We ran LDA on BAlN2 [P-4m2, #115] (remark: doubtful) and found that its direction-averaged hole mass mh (harmonic mean) is 0.721 m_0. When zinc aluminate spinel [Fd-3m, #227] (-3% (001) biaxial strain) is calculated with GLLB-SC, the direction-averaged hole mass mh (harmonic mean) is 1.302 m_0.